{"formula": "aqueous [Y(HPO4)(H2O)8]⁺", "case": "capped square antiprismatic, singlet, ligand bound by 1 phosphoryl O, protonated at phosphoryl O; ligand, in any protonation state: phosphate", "xc": "B3LYP-D4/C-PCM with no outer waters", "bond length from Y to the ligand's phosphoryl O [Å]": 2.269, "length of the shortest Y–OH₂ bond [angstrom]": 2.438, "max. yttrium–water bond length r(Y–O_w) [angstrom]": 2.584}